Calculated properties

gaseous CoCl2(OMe2), name: dichloro(dimethyl ether)cobalt by binary-encounter-Bethe (BEB) theory on Hartree-Fock orbitals with an ωB97M-V threshold (remark: not checked against measurements; Hartree-Fock's electronic state differs from DFT's, so it's rougher) → k_iz (Maxwellian, T_e = 2 eV) 2.8e-16 m³/s
gaseous Rh(C2H4), name: (ethylene)rhodium by binary-encounter-Bethe (BEB) theory on G0W0 levels//ωB97X-D3(BJ) (remark: not checked against measurements) → k_iz (Maxwellian, T_e = 2 eV) 1.5e-15 m³/s, k_iz (Maxwellian, T_e = 3 eV) 7.9e-15 m³/s, k_iz (Maxwellian, T_e = 5 eV) 3.5e-14 m³/s, k_iz (Maxwellian, T_e = 10 eV) 1.3e-13 m³/s
gaseous [AlMe2Cl]2, name: chlorodimethylaluminium dimer by binary-encounter-Bethe (BEB) theory on G0W0 levels//ωB97X-D3(BJ) (remark: not checked against measurements) → k_iz (Maxwellian, T_e = 2 eV) 4.9e-16 m³/s, k_iz (Maxwellian, T_e = 3 eV) 4.7e-15 m³/s, k_iz (Maxwellian, T_e = 5 eV) 3.3e-14 m³/s, k_iz (Maxwellian, T_e = 10 eV) 1.8e-13 m³/s
gaseous Ir(dmae), name: (2-dimethylaminoethoxo)iridium by binary-encounter-Bethe (BEB) theory on G0W0 levels//ωB97X-D3(BJ) (remark: not checked against measurements) → k_iz (Maxwellian, T_e = 2 eV) 3.6e-15 m³/s, k_iz (Maxwellian, T_e = 3 eV) 1.6e-14 m³/s, k_iz (Maxwellian, T_e = 5 eV) 6.2e-14 m³/s, k_iz (Maxwellian, T_e = 10 eV) 2.3e-13 m³/s
gaseous LaCl2Br, name: bromodichlorolanthanum by binary-encounter-Bethe (BEB) theory on G0W0 levels//ωB97X-D3(BJ) (remark: not checked against measurements) → k_iz (Maxwellian, T_e = 2 eV) 5e-16 m³/s, k_iz (Maxwellian, T_e = 3 eV) 4.3e-15 m³/s, k_iz (Maxwellian, T_e = 5 eV) 2.8e-14 m³/s, k_iz (Maxwellian, T_e = 10 eV) 1.3e-13 m³/s
gaseous B(iPr)Cl2, name: dichloro(isopropyl)borane by binary-encounter-Bethe (BEB) theory on G0W0 levels//ωB97X-D3(BJ) (remark: not checked against measurements) → k_iz (Maxwellian, T_e = 2 eV) 2.5e-16 m³/s, k_iz (Maxwellian, T_e = 3 eV) 2.6e-15 m³/s, k_iz (Maxwellian, T_e = 5 eV) 2e-14 m³/s, k_iz (Maxwellian, T_e = 10 eV) 1.1e-13 m³/s
gaseous CH3OO, name: methylperoxyl radical by binary-encounter-Bethe (BEB) theory on G0W0 levels//ωB97X-D3(BJ) (remark: not checked against measurements) → k_iz (Maxwellian, T_e = 2 eV) 6.3e-17 m³/s, k_iz (Maxwellian, T_e = 3 eV) 6.4e-16 m³/s, k_iz (Maxwellian, T_e = 5 eV) 5.2e-15 m³/s, k_iz (Maxwellian, T_e = 10 eV) 3.3e-14 m³/s
gaseous TiCl3(NMe2), name: trichloro(dimethylamido)titanium by binary-encounter-Bethe (BEB) theory on G0W0 levels//ωB97X-D3(BJ) (remark: not checked against measurements) → k_iz (Maxwellian, T_e = 2 eV) 4.2e-16 m³/s, k_iz (Maxwellian, T_e = 3 eV) 4e-15 m³/s, k_iz (Maxwellian, T_e = 5 eV) 2.8e-14 m³/s, k_iz (Maxwellian, T_e = 10 eV) 1.5e-13 m³/s
gaseous AlH(NH3), name: amminehydridoaluminium by binary-encounter-Bethe (BEB) theory on G0W0 levels//ωB97X-D3(BJ) (remark: not checked against measurements) → k_iz (Maxwellian, T_e = 2 eV) 1.8e-15 m³/s, k_iz (Maxwellian, T_e = 3 eV) 7.9e-15 m³/s, k_iz (Maxwellian, T_e = 5 eV) 2.9e-14 m³/s, k_iz (Maxwellian, T_e = 10 eV) 9.4e-14 m³/s
gaseous ZrF4(OMe2), name: (dimethyl ether)tetrafluorozirconium by binary-encounter-Bethe (BEB) theory on G0W0 levels//ωB97X-D3(BJ) (remark: not checked against measurements) → k_iz (Maxwellian, T_e = 2 eV) 7.6e-17 m³/s, k_iz (Maxwellian, T_e = 3 eV) 1.1e-15 m³/s, k_iz (Maxwellian, T_e = 5 eV) 1.1e-14 m³/s, k_iz (Maxwellian, T_e = 10 eV) 7.6e-14 m³/s
gaseous ZrCpH, name: (cyclopentadienyl)hydridozirconium by binary-encounter-Bethe (BEB) theory on G0W0 levels//ωB97X-D3(BJ) (remark: not checked against measurements) → k_iz (Maxwellian, T_e = 2 eV) 2.2e-15 m³/s, k_iz (Maxwellian, T_e = 3 eV) 1e-14 m³/s, k_iz (Maxwellian, T_e = 5 eV) 4.4e-14 m³/s, k_iz (Maxwellian, T_e = 10 eV) 1.7e-13 m³/s
gaseous InEtCl2, name: dichloro(ethyl)indium by binary-encounter-Bethe (BEB) theory on G0W0 levels//ωB97X-D3(BJ) (remark: not checked against measurements) → k_iz (Maxwellian, T_e = 2 eV) 3.5e-16 m³/s, k_iz (Maxwellian, T_e = 3 eV) 3.2e-15 m³/s, k_iz (Maxwellian, T_e = 5 eV) 2.2e-14 m³/s, k_iz (Maxwellian, T_e = 10 eV) 1.2e-13 m³/s